First-principles data

| crystal | symmetry | case | method | remark | result | experiment |
|---|---|---|---|---|---|---|
| orthorhombic Co4Ni | Immm | - | PET-OMat-S (machine-learned potential) | - | volume per atom 10.8 A^3/atom | - |
| tetragonal Ba4Sc2TaSnO12 | I4/mmm | - | r²SCAN+D3(BJ)-ATM | - | volume per atom 14.1 A^3/atom | - |
| orthorhombic Pd5Te (100) | Cmmm | 8.1 Å thick film | GGA-PBEsol | - | surface energy γ 1.41 J m-2 | - |
| orthorhombic FePt6Ni5 | Cmmm | V_{Pt}^× (next to 1 Fe, 7 Ni and 4 Pt), 36-atom cell, μ_i = μ_i(pure element) | HSE | doubtful: it includes the strain energy of another functional's geometry | E_form 1.92 eV | - |
| ThPt2B2C | I4/mmm | - | SOGGA | - | near-Fermi-level density of states (DOS, window half-width ≈ 0.2 eV) 0.462 states/eV per atom | - |
| Zr2TiN3 | P-62c | - | HSE12 | - | calculated electronic band gap 0.00 eV | - |
| In4Al3PAs6 | R3m | Hg substituting for In (site 1 of 4), 1 in 12 | HSE | doubtful: it includes the strain energy of another functional's geometry | substitution energy 1.60 eV | - |
| TiSi2C3 | P3m1 | (11-20) surface, 6.3 Å film | r²SCAN+rVV10 | - | CBM depth below vacuum 3.84 eV | - |
| monoclinic Ba3Zn4Ge2 | C2/m | B_{i}^×, 27 atoms/cell | LDA | - | near-Fermi-level density of states (DOS, window half-width ≈ 0.4 eV) 0.575 states/eV per atom | - |
| orthorhombic MgInBi (010) | Pnma | 10.0 Å thick film | HSE | - | near-Fermi-level density of states (DOS, window half-width ≈ 0.2 eV) 0.309 states/eV per atom | - |
| monoclinic Hf3VS4Se4 | Pm | - | LDA | - | calculated electronic band gap 0.00 eV | - |
| tetragonal LaRh2SbAs (100) | P4/nmm | 6.6 Å thick film | LDA | - | E_vac − E_F 4.21 eV | - |
| hexagonal Ti3Co2Au3 | P-62m | Cd_{Au}, 1 in every 9 substituted | optB88-vdW | doubtful: it includes the strain energy of another functional's geometry | substitution energy 0.42 eV | - |
| Bi2SSeI2 | Pm | sheet, 1 layer | rVV10 | doubtful | CBM depth below vacuum 4.63 eV | - |
| trigonal Li2PdI6 | P-31m | - | PET-OMAD-S+D3(BJ) (machine-learned potential) | without LO-TO splitting | highest Γ-point phonon frequency 290 1/cm | - |
| monoclinic W3Ag2 (110) | C2/m | 8.4 Å thick film | r²SCAN | - | E_vac − E_F 4.97 eV | - |
| tetragonal Li4La3SbO8 | I4mm | - | SevenNet-0 (machine-learned potential) | doubtful: the cell and its end members may not have kept one structure | ΔH_mix relative to LiLaO2 (P4/nmm) and LiSbO2 (P4/nmm) 13.04 meV atom⁻¹ | - |
| Ga3AlP2As2 | Cmm2 | neutral Al-on-As antisite, 32-atom cell, from the pure elements | PET-OMat-S (machine-learned potential) | - | E_form 2.71 eV | - |
| Cd2HgS3 | Cm | Cl substituting for S (site 2 of 6), 1 in 18 | PET-OMat-S (machine-learned potential) | - | substitution energy -0.63 eV | - |
| hexagonal MoTe2 | - | Sc_{Mo}, 1 in every 8 substituted | TPSSh | - | total magnetization of the cell 1 Bohr magnetons; highest spin moment of any atom 0.176 Bohr magnetons | - |
| MnPd2O6 | P-31m | - | rev-vdW-DF2 | - | formation energy -0.93 eV/atom | - |
| rock salt ThN (001) | Fm-3m | 10.2 Å thick film | GGA-PBEsol | - | E_vac − E_F 2.19 eV | ThN (Fm-3m): work function 3.1 eV |
| hexagonal Zr3Ti3Ge2Si (10-10) | P-62m | 18.2 Å thick film | r²SCAN+SOC | - | near-Fermi-level density of states (DOS, window half-width ≈ 0.2 eV) 0.729 states/eV per atom | - |
| orthorhombic Sn3Ge3Si2 | Pmm2 | - | HSE | - | calculated largest gap near E_F 0.244 eV; calculated ε(lowest unoccupied) − ε(highest occupied) 0.244 eV | - |